Calculations on Ti on the vanadium site (site 1 of 3) in RuMoV6 (P4/mmm) (1 in 24) with DFT-PBEsol yield a density of states within about 0.4 eV of the Fermi level of 1.070 states/eV per atom.
Calculations on Sr3CoRh2Ir3Ge6 (F222) with vdW-DF-C09 yield a density of states within about 0.4 eV of the Fermi level of 0.377 states/eV per atom.
With vdW-DF, we obtain for As on the Sn site in SnTlFe2O6 (R3) (1 in 4) (remark: doubtful: the cells may differ in a second way, such as a distortion that only some of them made, so their differences needn't come from the stated change) a density of states within about 0.4 eV of the Fermi level of 0.415 states/eV per atom, a spin polarisation near the Fermi level of -18.61 % and a net spin moment of the cell of 1.34 μB.
With DFT-HSE06, we obtain for Si substituting for Cr (14-fold site) in Cr (Pm-3n) (1 in 32) a density of states within about 0.4 eV of the Fermi level of 0.441 states/eV per atom.
Calculations on ordered Fe8In0.5Ga0.5 (C2/m) with DFT-r2SCAN yield a density of states within about 0.4 eV of the Fermi level of 0.672 states/eV per atom, a spin polarisation near the Fermi level of -51.72 % and a largest spin moment on one atom of 2.865 μB.
Calculations on W3TaS3Se5 (P1) with optB86b-vdW yield a density of states within about 0.4 eV of the Fermi level of 0.305 states/eV per atom.
Calculations on VMoSe2Te2 (Pm) with rVV10 yield a density of states within about 0.4 eV of the Fermi level of 0.609 states/eV per atom, a spin polarisation near the Fermi level of -14.79 % and a largest spin moment on one atom of 0.632 μB.
Calculations on ordered PdSe0.875S0.125 (P1) with DFT-r2SCAN yield a density of states within about 0.4 eV of the Fermi level of 0.357 states/eV per atom and an energy of mixing from PdSe and PdS in the P42/m structure of 3.852 meV/atom.
With r2SCAN+rVV10, we obtain for a neutral Cr vacancy in Sc2MoCr (P4mm) (32-atom cell) a density of states within about 0.4 eV of the Fermi level of 0.970 states/eV per atom.
Calculations on GaRhMg4 (I4/mcm) with optB88-vdW yield a density of states within about 0.4 eV of the Fermi level of 0.373 states/eV per atom.
Calculations on Pb on the Ag site in ordered Sr0.75Ca0.25Ag (P4/mmm) (1 in 16) with DFT-PBEsol yield a density of states within about 0.4 eV of the Fermi level of 0.643 states/eV per atom.
Calculations on Pt2Mo5Nb (P-4m2) with DFT-r2SCAN yield a density of states within about 0.4 eV of the Fermi level of 1.020 states/eV per atom.
Calculations on FeY6Sb2 (P-62m) with DFT-r2SCAN yield a density of states within about 0.4 eV of the Fermi level of 0.861 states/eV per atom, a spin polarisation near the Fermi level of -7.40 % and a largest spin moment on one atom of 2.809 μB.
Calculations on a neutral Cu-on-Ir antisite defect in CuIr2Sc4Mg (R-3m) (32-atom cell) with HISS yield a density of states within about 0.4 eV of the Fermi level of 0.493 states/eV per atom.
Calculations on Ag on the Pt site in In3PtY4 (P4/mmm) (1 in 4) with DFT-PBEsol yield a density of states within about 0.4 eV of the Fermi level of 0.631 states/eV per atom.
Calculations on Au on the Ru site (site 2 of 3) in Ru5La2Si4 (Fmmm) (5% Au) with DFT-HSE06 yield a density of states within about 0.4 eV of the Fermi level of 0.238 states/eV per atom.
Calculations on Ga on the Fe site in FeZr3N (Cmcm) (1 in 6) with DFT-HSE06 yield a density of states within about 0.4 eV of the Fermi level of 0.441 states/eV per atom.
With DFT-r2SCAN, we obtain for W on the In site in InPd3 (Pm-3m) (1 in 8) a density of states within about 0.4 eV of the Fermi level of 0.554 states/eV per atom.
With r2SCAN+rVV10, we obtain for a neutral W-on-Ti antisite defect in CuWTi2 (P4/mmm) (32-atom cell) a density of states within about 0.4 eV of the Fermi level of 0.928 states/eV per atom.
Calculations on Ni on the Co site in Ga4CoBa (Pmma) (1 in 4) with DFT (LDA) yield a density of states within about 0.4 eV of the Fermi level of 0.450 states/eV per atom.
With HISS, we obtain for Pb on the Ga site in MAX-phase GaNb2C (1 in 8) a density of states within about 0.4 eV of the Fermi level of 0.310 states/eV per atom.
Calculations on a neutral Y-on-Sc antisite defect in Zn6ScY (P4/mmm) (32-atom cell) with r2SCAN+SOC yield a density of states within about 0.4 eV of the Fermi level of 0.275 states/eV per atom.
Calculations on Zr substituting for Hf (9-fold site) in Hf2MoPtSi2 (Pmn21) (1 in 8) with DFT-r2SCAN yield a density of states within about 0.4 eV of the Fermi level of 0.508 states/eV per atom.
Calculations on Nb7BaO9 (P4/mmm) with DFT-PBEsol yield a density of states within about 0.4 eV of the Fermi level of 0.286 states/eV per atom.
Calculations on a substitutional Nb atom in hcp Ag (P63/mmc) (2.78% Nb) with DFT-PBEsol yield a density of states within about 0.4 eV of the Fermi level of 0.387 states/eV per atom.
Calculations on Hf3Ge2 (P4/mbm) with optPBE-vdW yield a density of states within about 0.4 eV of the Fermi level of 0.671 states/eV per atom.
Calculations on ordered AgTaSe2.5S0.5 (Cm) with DFT-PBEsol yield a density of states within about 0.4 eV of the Fermi level of 0.123 states/eV per atom and an energy of mixing from AgTaS3 and AgTaSe3 in the Cmcm structure of 7.189 meV/atom.
With HSE06+D3(BJ), we obtain for Cl on the Se site (site 5 of 7) in ordered HfTaSe3.5Te0.5 (Pm) (1 in 14) a density of states within about 0.4 eV of the Fermi level of 0.329 states/eV per atom.
With DFT-HSE06, we obtain for a neutral O interstitial in WMo (R3) (32-atom cell) a density of states within about 0.4 eV of the Fermi level of 0.397 states/eV per atom.
With HSEsol, we obtain for Li substituting for Pd (4-fold site) in ScPd7Ga2 (I4/mmm) (7.14% Li) a density of states within about 0.4 eV of the Fermi level of 0.203 states/eV per atom.
Calculations on CrNb2B2 (P4/mbm) with DFT-PBEsol yield a density of states within about 0.4 eV of the Fermi level of 0.357 states/eV per atom.
Calculations on Sn5AlZr10 (C2/m) (close pair) with DFT-r2SCAN yield a density of states within about 0.4 eV of the Fermi level of 0.567 states/eV per atom and an interaction energy of the pair (negative for attraction) of -0.013 eV.